{"formula": "GaVC2", "sg": "No. 156", "xc": "PBE", "calculated band gap [eV]": 0.00}